Calculated properties

hydroxylated m-HfO₂(1̄11) with terminal and bridging OH coverages of 2.3 and 2.3 nm⁻², Cl atom (in Cl4W; bonded to W, and to Hf of the surface; Cl-W 2.44 Å, Cl-surface Hf 2.73 Å; one of 2 alike) of the adsorbed product of the step O-H* + WCl5 → O-WCl4* + HCl, θ = 0.76 nm⁻² / r²SCAN ΔSCF on r²SCAN+rVV10 geometries (remark: its lab check passed, but had no case like this; the product may have lower forms) / EB(Cl 2p3/2) (adsorbate-free surface E_vac = 0, calibrated to one experimental line): 203.96 eV
OH/H-terminated Si(100)-(2×1) (one of each per dimer, all OH on the same side of the dimer row), Cl atom (bonded to In; one of 3 alike) of intact adsorbed InCl3, θ = 0.85 nm⁻² / PBEsol ΔSCF on r²SCAN+rVV10 geometries (remark: its lab check passed, but had no case like this; the surface is metastable, as it has a lower form; less sure, as electrons probably drifted into a level that the hole pulls down) / EB(Cl 2p3/2) (adsorbate-free surface E_vac = 0, calibrated to one experimental line): 203.68 eV